DFT results

Compound; System; Theory; Remark; Result
Al(CH3)3 adsorbed on the Rh (211) facet; -; detailed balance with unit sticking on optB88-vdW//rev-vdW-DF2; "the same calculation in rev-vdW-DF2 missed its lab check on binding energies; some starts fell apart, so it may be short-lived"; "log10 k_des(200 °C) in s⁻¹ -4.8; log10 k_des(300 °C) in s⁻¹ -0.8; log10 k_des(400 °C) in s⁻¹ 2.1"
reactant complex of the gas-phase reaction Si(CH3)3(OCH3) + Si(O)(OSiH3)2 → Si(CH3)3(OSi(OCH3)(OSiH3)2); "singlet; second reactant: a molecular model of a silanone, which is an Si=O; surface modeled: silica"; PBE0-D3(BJ)//ωB97X-D3(BJ); not checked against measurements; ΔH(298 K) relative to separated reactants -140.6 kJ mol⁻¹
TiN(111) surface with a full O monolayer at bulk-continuation N sites, one in three O present as O-H; H2 adsorbed, A = 0.93 nm² per cell; transition-state theory on optB88-vdW//r²SCAN+rVV10; not checked against measurements; "kB T² d ln k_des/dT for molecular desorption at 250 °C 0.01 eV; log10 of the molecular desorption rate constant in s⁻¹ at 150 °C 12.6; log10 of the molecular desorption rate constant in s⁻¹ at 250 °C 12.6; log10 of the molecular desorption rate constant in s⁻¹ at 350 °C 12.6; log10 of the molecular desorption rate constant in s⁻¹ at 450 °C 12.6"
W-doped Σ5 (310)[001] symmetric tilt grain boundary of bcc Mo; most compressed Mo substitutional site, solute coverage 1/0.78 nm⁻²; r2SCAN; this method missed its lab check; energy change on moving the solute from a substitutional site in bulk Mo to the segregation site 0.02 eV
a-Al2O3 slab with 7.2 surface OH per nm²; "reaction O-[C4H11Si]* + MoCl5 → O-MoCl4* + [C4H11Si]Cl at a full inhibitor layer of butylsilane (bound by SiH3(nBu) + H* → SiC4H11* + H2; 2.7 per nm²), A = 1.11 nm² per cell"; HSE06-D3(BJ)//r²SCAN+rVV10; "not checked against measurements; one patch of a glass that a learned potential made; the separated products may be too high; the slab has a lower form"; net reaction energy with reactants and products at infinite separation -0.73 eV
cleavage of an isolated Si(NH2)⁻ ion into Si⁻ and neutral NH2; -; ωB97M-V//ωB97X-D3(BJ); "not checked against measurements; a ground state's spin is unsure; the ion is at best metastable"; reaction energy for dissociation at 0 K 3.08 eV
hydroxylated monoclinic HfO2(-111) with 2.3×10¹⁴ cm⁻² terminal and 2.3×10¹⁴ cm⁻² bridging OH groups; "reaction O-H* + (O)2Hf(NMe2)2* → (O)3Hf(NMe2)* + HNMe2 (later ligand exchange; following O-H* + Hf(NMe2)4 → O-Hf(NMe2)3* + HNMe2 and then O-H* + O-Hf(NMe2)3* → (O)2Hf(NMe2)2* + HNMe2; the grafted Hf is bonded to four O of the surface), A = 1.31 nm² per surface cell"; r²SCAN+rVV10; "not checked against measurements; may be largely strain"; desorption energy of the gas-phase product 1.80 eV
aqueous species Zn(CH4N2S)(H2O)5²⁺; "octahedral, singlet, ligand bound by 1 S; ligand, in any protonation state: thiourea"; B3LYP-D4/C-PCM with no outer waters; -; highest harmonic frequency 3830 cm⁻¹